Task: estimate the PBE result for VNbP [Pnma, No. 62].
Answer: ρ 6.88 g cm⁻³, energy above the convex hull of competing phases -83 meV/atom, cohesive energy per atom 6.20 eV/atom and electronic DOS g(E_F) 0.67 per eV per atom

Q: What does r2SCAN+rVV10 give for Ag2AuGaF6 [P21/c]?
A: The ρ is 7.24 g cm⁻³, the energy above the convex hull of competing phases is 68 meV/atom and the cohesive energy per atom is 3.62 eV/atom.

Q: What does r2SCAN+U give for Tl2Mn(H2P2O7)2·2H2O [P-1, No. 2]?
A: The ρ is 3.72 g cm⁻³ and the energy above the convex hull of competing phases is 0 meV/atom.

Q: What does r2SCAN+D4 give for (C2H2NCl3)(Cl2) [P-1, No. 2]?
A: The ρ is 1.85 g cm⁻³.

Q: What does r2SCAN+rVV10 give for In3Rb2 [I4/mmm, No. 139]?
A: The ρ is 4.62 g cm⁻³, the energy above the convex hull of competing phases is -18 meV/atom and the cohesive energy per atom is 2.18 eV/atom.

Task: estimate the r2SCAN+U+rVV10 result for MoCoCl6 [P1, No. 1].
Answer: ρ 3.23 g cm⁻³ and energy above the convex hull of competing phases 5 meV/atom

Task: estimate the r2SCAN result for Fe5YPS3 [Pm, No. 6].
Answer: ρ 5.13 g cm⁻³, cohesive energy per atom 4.54 eV/atom and electronic DOS g(E_F) 0.285 per eV per atom

Task: estimate the r2SCAN+U result for Mn5O9 [C2/m, No. 12].
Answer: ρ 4.90 g cm⁻³, energy above the convex hull of competing phases 54 meV/atom and electronic DOS g(E_F) 0.06 per eV per atom

Task: estimate the r2SCAN+rVV10 result for OsO2F [P2_1/c, No. 14].
Answer: ρ 8.82 g cm⁻³, energy above the convex hull of competing phases 13 meV/atom and cohesive energy per atom 5.18 eV/atom

Task: estimate the PBE result for NbFeCsO4 [I-4, No. 82].
Answer: ρ 3.59 g cm⁻³, energy above the convex hull of competing phases 73 meV/atom, cohesive energy per atom 5.62 eV/atom and electronic DOS g(E_F) 0.71 per eV per atom

Task: estimate the PBE result for rock salt CaTe [Fm-3m, No. 225].
Answer: ρ 4.26 g cm⁻³, energy above the convex hull of competing phases -871 meV/atom and cohesive energy per atom 3.82 eV/atom
Experiment gives it a density of 4.33 g/cm³ (B1) and a cohesive energy of 662 kJ/mol (heats of formation).

Task: estimate the r2SCAN+rVV10 result for BiCaK [Pnma, No. 62].
Answer: ρ 4.29 g cm⁻³ and cohesive energy per atom 2.77 eV/atom

Q: What does r2SCAN+rVV10 give for K6LaSb3 [C2/m]?
A: The ρ is 2.98 g cm⁻³ and the cohesive energy per atom is 2.52 eV/atom.

Task: estimate the r2SCAN+rVV10 result for CrOBr [Pmmn, No. 59].
Answer: ρ 4.73 g cm⁻³ and cohesive energy per atom 4.49 eV/atom

Task: estimate the r2SCAN result for Rh6Sn4B [P-6m2].
Answer: ρ 9.67 g cm⁻³, cohesive energy per atom 5.01 eV/atom and electronic DOS g(E_F) 0.55 per eV per atom

Q: What does r2SCAN give for Mn3Ga [Pm-3m]?
A: The ρ is 6.83 g cm⁻³, the energy above the convex hull of competing phases is 28 meV/atom, the cohesive energy per atom is 3.26 eV/atom and the electronic DOS g(E_F) is 0.73 per eV per atom.
Experiment gives Mn3Ga (tetragonal, I4/mmm) a density of 7184 kg/m³ (300 K, from X-ray cell).

Q: What does r2SCAN give for OsMgF6 [R-3, No. 148]?
A: The ρ is 5.35 g cm⁻³, the energy above the convex hull of competing phases is 0 meV/atom and the cohesive energy per atom is 4.49 eV/atom.

Task: estimate the r2SCAN+rVV10 result for WNa3Br6 [R-3, No. 148].
Answer: ρ 4.35 g cm⁻³, energy above the convex hull of competing phases 90 meV/atom and cohesive energy per atom 3.28 eV/atom

Q: What does r2SCAN give for Mn2YKO6 [P4/mmm, No. 123]?
A: The ρ is 5.26 g cm⁻³, the energy above the convex hull of competing phases is 71 meV/atom and the cohesive energy per atom is 5.30 eV/atom.

Task: estimate the PBE result for Co3Ta4 [I-43d, No. 220].
Answer: ρ 13.88 g cm⁻³, energy above the convex hull of competing phases 363 meV/atom, cohesive energy per atom 6.70 eV/atom and electronic DOS g(E_F) 1.44 per eV per atom

Task: estimate the r2SCAN result for GdB5O9 [P1, No. 1].
Answer: ρ 4.80 g cm⁻³ and cohesive energy per atom 6.81 eV/atom

Q: What does r2SCAN+rVV10 give for Co2ScP [Fm-3m, No. 225]?
A: The ρ is 6.68 g cm⁻³, the cohesive energy per atom is 4.94 eV/atom and the electronic DOS g(E_F) is 0.124 per eV per atom.

Task: estimate the PBE result for BiTi6Sb [Pm-3, No. 200].
Answer: ρ 7.03 g cm⁻³, energy above the convex hull of competing phases 3 meV/atom, cohesive energy per atom 4.86 eV/atom and electronic DOS g(E_F) 1.92 per eV per atom

Q: What does r2SCAN give for Bi5Se2S3I5 [Cm]?
A: The ρ is 6.04 g cm⁻³, the energy above the convex hull of competing phases is 25 meV/atom and the cohesive energy per atom is 2.57 eV/atom.

Task: estimate the PBE result for AlSiB6 [Cmmm, No. 65].
Answer: ρ 2.32 g cm⁻³, energy above the convex hull of competing phases 127 meV/atom, cohesive energy per atom 5.60 eV/atom and electronic DOS g(E_F) 0.10 per eV per atom

Task: estimate the r2SCAN result for Sb4Si3S12 [R3, No. 146].
Answer: ρ 2.27 g cm⁻³ and cohesive energy per atom 3.56 eV/atom

Q: What does r2SCAN+U give for Rb4NiPd3F12 [R-3m]?
A: The ρ is 5.16 g cm⁻³.

Task: estimate the r2SCAN result for Al2CoMn [I4/mmm, No. 139].
Answer: ρ 5.56 g cm⁻³, energy above the convex hull of competing phases 80 meV/atom, cohesive energy per atom 4.14 eV/atom and electronic DOS g(E_F) 0.40 per eV per atom

Q: What does r2SCAN give for BiAu2La [P6_3/mmc, No. 194]?
A: The ρ is 12.13 g cm⁻³, the energy above the convex hull of competing phases is 1 meV/atom, the cohesive energy per atom is 4.06 eV/atom and the electronic DOS g(E_F) is 0.26 per eV per atom.

Task: estimate the r2SCAN result for Re2W2ScB5 [Cmcm, No. 63].
Answer: ρ 13.36 g cm⁻³, cohesive energy per atom 7.06 eV/atom and electronic DOS g(E_F) 0.38 per eV per atom

Q: What does PBE give for Cs3AlF6 [Fm-3m]?
A: The ρ is 4.28 g cm⁻³, the energy above the convex hull of competing phases is -19 meV/atom and the cohesive energy per atom is 4.38 eV/atom.

Task: estimate the r2SCAN+rVV10 result for Gd2Mn7Bi9 [P-3m1].
Answer: ρ 9.30 g cm⁻³, energy above the convex hull of competing phases 35 meV/atom, cohesive energy per atom 3.35 eV/atom and electronic DOS g(E_F) 0.31 per eV per atom